Calculated properties

Calculations on interstitial C in β-Si3N4 (P63/m) (charge +2) with r²SCAN yield a N Bader charge (mean of 2 atoms, 1.4 Å from defect centre) of -1.94 e, a Si Bader charge (mean of 2 atoms, 2.0 Å from defect centre) of 3.07 e, a N Bader charge (mean of 2 atoms, 2.3 Å from defect centre) of -2.24 e, a Si Bader charge (mean of 2 atoms, 2.4 Å from defect centre) of 3.06 e, a N Bader charge (mean of 2 atoms, 2.7 Å from defect centre) of -2.30 e and a Si Bader charge (mean of 2 atoms, 2.8 Å from defect centre) of 3.07 e.